Simulation summary

| crystal | space group | expt. | functional | remark | result |
|---|---|---|---|---|---|
| Zn3SeS2 | Cc | - | DFT-HSE06 | - | electronic dielectric constant 5.44; refractive index n 2.33; birefringence 0.002; R (below E$_{g}$) 0.160; electronic polarizability 17.6 Å³ per formula unit |
| SrRu2O6 | P-31m | - | DFT-HSE06 | - | electronic dielectric constant 6.36; refractive index n 2.52; birefringence 0.974; R (below E$_{g}$) 0.187; electronic polarizability 18.9 Å³ per formula unit |
| hexagonal FeInO3 | P63/mmc | - | r2SCAN+U and HSE06 | - | electronic dielectric constant 4.74; lattice contribution to the permittivity ε$_{latt}$ 9.56; refractive index n 2.18; birefringence 0.008; R (below E$_{g}$) 0.137; electronic polarizability 7.83 Å³ per formula unit |
| Al1 Ba1 In1 Te4 | P4/nbm, tetragonal | - | r2SCAN and r2SCAN+rVV10 | - | electronic dielectric constant 6.83; lattice contribution to the permittivity ε$_{latt}$ 3.24; refractive index n 2.61; birefringence 0.350; R (below E$_{g}$) 0.199; electronic polarizability 40.9 Å³ per formula unit |
| AgFeV2O7 | P-1 | - | r2SCAN+U and HSE06 | - | electronic dielectric constant 4.68; lattice contribution to the permittivity ε$_{latt}$ 10.1; refractive index n 2.16; birefringence 0.082; R (below E$_{g}$) 0.135; electronic polarizability 18.6 Å³ per formula unit |
| Ca1 F6 Zn2 | P$\bar{3}$1m, trigonal | - | DFT-HSE06 | - | electronic dielectric constant 2.14; refractive index n 1.46; birefringence 0.028; R (below E$_{g}$) 0.035; electronic polarizability 7.66 Å³ per formula unit |
| O13 Te6 Zn1 | R$\bar{3}$, rhombohedral | - | DFT-r2SCAN | - | electronic dielectric constant 4.90; lattice contribution to the permittivity ε$_{latt}$ 21.3; refractive index n 2.21; birefringence 0.131; R (below E$_{g}$) 0.143; electronic polarizability 38.8 Å³ per formula unit |
| B1 Ge1 Li1 O4 | I$\bar{4}$, tetragonal | refractive index 1.6914 (at 589 nm, greatest principal value) | DFT-HSE06 | - | electronic dielectric constant 2.79; refractive index n 1.67; birefringence 0.006; R (below E$_{g}$) 0.063; electronic polarizability 6.24 Å³ per formula unit |
| Sr3Co2O6 | C2/c | - | DFT-HSE06 | - | electronic dielectric constant 4.59; refractive index n 2.14; birefringence 0.353; R (below E$_{g}$) 0.132; electronic polarizability 18.1 Å³ per formula unit |
| chalcopyrite MgGeSb$_{2}$ | - | - | r2SCAN and r2SCAN+rVV10 | - | electronic dielectric constant 13.0; lattice contribution to the permittivity ε$_{latt}$ 1.40; refractive index n 3.61; birefringence 0.167; R (below E$_{g}$) 0.320; electronic polarizability 23.7 Å³ per formula unit |
| RbAs | P212121 | - | r2SCAN and r2SCAN+rVV10 | - | electronic dielectric constant 6.43; lattice contribution to the permittivity ε$_{latt}$ 3.38; refractive index n 2.53; birefringence 0.810; R (below E$_{g}$) 0.189; electronic polarizability 10.4 Å³ per formula unit |
| Ga2SiSe | I-42d | - | DFT-HSE06 | - | electronic dielectric constant 10.3; refractive index n 3.21; birefringence 0.056; R (below E$_{g}$) 0.276; electronic polarizability 16.7 Å³ per formula unit |
| R-Nb$_{2}$O$_{5}$ | C2/m, monoclinic | Nb2O5 (B, C2/c): refractive index 2.64 (at 632.8 nm) | DFT-HSE06 | - | electronic dielectric constant 4.38; refractive index n 2.09; birefringence 0.085; R (below E$_{g}$) 0.125; electronic polarizability 12.4 Å³ per formula unit |
| Bi2Pd(SeO3)4 | P21/c | - | DFT-HSE06 | - | electronic dielectric constant 3.93; refractive index n 1.98; birefringence 0.125; R (below E$_{g}$) 0.108; electronic polarizability 35.4 Å³ per formula unit |
| inverse spinel Mg$_{2}$TiO$_{4}$ | Imma, orthorhombic | Mg2TiO4 (cubic, Fd-3m): refractive index 1.959 (at 589 nm) | DFT-r2SCAN | has imaginary modes | electronic dielectric constant 3.87; refractive index n 1.97; birefringence 0.268; R (below E$_{g}$) 0.106; electronic polarizability 8.75 Å³ per formula unit; wavenumber of the highest-lying longitudinal polar phonon 802 cm-1 |
| O6 Pb4 Ti1 | Cc, monoclinic | - | DFT-HSE06 | - | electronic dielectric constant 4.82; refractive index n 2.20; birefringence 0.102; R (below E$_{g}$) 0.140; electronic polarizability 28.0 Å³ per formula unit |